Simulation summary

Formula, System, Theory, ²⁷Al nuclear quadrupole coupling constant (NQCC) [MHz], N↑ − N↓ in the atom's Voronoi cell [electrons]
corundum (alumina), "complex formed by Hf replacing Al and Mg replacing Al, charge +1, spin 1/2, about C1 symmetry, nucleus: Al with 6 O at 1.81 to 2.00 Å, 1.84 Å from the atom with the most spin", DD-PBE0 on HSE06 geometries, -3.34, -0.010
aluminum nitride (AlN), "complex formed by Mg replacing Al and a vacancy on the N sublattice, charge +1, spin 1/2, about Cs symmetry, nucleus: Al with 4 N at 1.86 to 1.92 Å, 2.97 Å from the atom with the most spin, mean of 2 alike", r2SCAN on HSE06 geometries, -3.39, 0.004